DFT results

* Sc2Cu3Zn [P-3m1]: r²SCAN+SOC DOS near E$_{F}$ (about ±0.2 eV) 0.575 states/eV per atom
* KFr$_{2}$IBr$_{2}$ [C2/m]: r²SCAN m$_{e}$* 0.35 m0